Simulation summary

ωB97M-V//r²SCAN+rVV10 gives ZrCp(NMe2)3 adsorbed on α-cristobalite SiO2(101) with 2.4 OSiMe3 and 2.4 OH per nm² (coverage 0.61 per nm², intact) (remark: not checked against measurements; distant slab atoms move, so it may depend on the cell's size; one of several forms of this termination) an E_ads (negative for stable adsorption) of -0.90 eV.
r2SCAN meta-GGA gives an O atom (bonded to 1 Ga and 3 Zn; 4.00 Å from the defect) at an O vacancy holding two H (charge 0; as two H on metals; the missing O was bonded to 2 In and 1 Zn; nearest metals In at 2.0 Å, Zn at 2.1 Å, In at 2.1 Å, Zn at 3.6 Å and Zn at 3.6 Å) in amorphous InGaZnO4 with a low mass density of 5.53 g cm⁻³ (remark: such values missed their lab check; a learned potential made the glass) a ¹⁷O quadrupole coupling C_Q (eQV_zz/h) of 2.82 MHz and an asymmetry parameter η of the electric field gradient tensor of 0.88.
RPBE//rev-vdW-DF2 predicts that CHCHO* → HCO* + CH* on Ru(10-15) (remark: not checked against measurements) has a ΔE_rxn (species adsorbed separately) of -0.34 eV.